Calculated properties

Cl4Cs2O2U [C2/m, #12], +2.25% (001) biaxial strain, out-of-plane dimension fixed | r2SCAN+D4 (remark: doubtful) | directional harmonic mean hole mass ⟨1/m_h*⟩⁻¹: 5.927 m_0
MnV [Imma, #74] | BLYP (remark: doubtful: it includes the strain energy of another functional's geometry) | E_f: -0.17 eV atom⁻¹
MoCu3Te4 [P-43m] | r2SCAN (remark: doubtful: the cells may be in different spin or electronic states, so their differences needn't come from the stated change) | Hill-averaged shear modulus G_H: 15.30 GPa | aggregate Young's modulus Y (VRH): 39.28 GPa | C11: 42.32 GPa | C12: 24.18 GPa
AuInS2 [P42/m, #84] | PBEsol (remark: doubtful: it relaxed to a cell whose proportions differ from the given one's by over 8%) | conduction-band effective mass: 0.90 m_0
Ge5NiRu4 [C2/m, #12] | N12 | electronic DOS in a window of about ±0.2 eV centered on the Fermi energy: 0.646 states/eV per atom
ordered Cd0.125Zn0.875Te [P3m1, #156] | r2SCAN | E_f: -0.55 eV atom⁻¹
In5AlNAs5 [Cm] | PBEsol | mean atomic volume: 24.6 Å^3/atom
NbRuSi [P-62m, #189], in the unit cell of HfRuSi | mBEEF | electronic DOS in a window of about ±0.2 eV centered on the Fermi energy: 0.876 states/eV per atom
CoCs2O6Rb [Fm-3m, #225] | PET-OMat-S (machine-learned potential) | Hill-averaged shear modulus G_H: 8.96 GPa | aggregate Young's modulus Y (VRH): 23.80 GPa | C11: 52.34 GPa | C12: 8.62 GPa | C44: 4.43 GPa | isotropic Poisson ratio (VRH): 0.329
CaP2SrZn [Cmc21, #36], -1% (001) biaxial strain | PET-OMat-S+D3(BJ) (machine-learned potential) | strain energy: 1.678 meV per atom | average in-plane normal stress (+ tensile, − compressive): -1.210 GPa
C3PTa4 [R-3m, #166] | TM | computed band gap: 0.00 eV
C3V2Zr2 [R3m, #160] | PET-OMAD-S (machine-learned potential) | Hill-averaged shear modulus G_H: 57.26 GPa | aggregate Young's modulus Y (VRH): 155.6 GPa | C11: 358.1 GPa | C12: 99.88 GPa | C13: 105.0 GPa | C33: 316.2 GPa